First-principles data

- GaP (gallium phosphide), Hg_Ga center, charge 0, spin 1/2, about Cs symmetry, nucleus: Hg with 4 P at 2.47 to 2.54 Å, part of the defect, 2.54 Å from the atom with the most spin: DD-PBE0 on HSE06 geometries (remark: probably depends on the cell's size; sensitive to the k-mesh; the isotropic part lacks core polarization) A_iso(¹⁹⁹Hg) -259 MHz, anisotropic ¹⁹⁹Hg hyperfine constant b (A∥ = a + 2b) 51.9 MHz